First-principles data

harmonic transition-state theory on RPBE//rev-vdW-DF2 predicts that the reaction CHCHCHCHCH* → CHCHCHCCH* + H* on Co/Si-terminated CoSi(100) has a log10 of the forward rate constant in s⁻¹ (200 °C) of 4.1, a log10 of the forward rate constant in s⁻¹ (300 °C) of 5.6, a log10 of the forward rate constant in s⁻¹ (400 °C) of 6.8 and a log10 of the backward rate constant in s⁻¹ (300 °C, per site at unit coverages) of 12.1.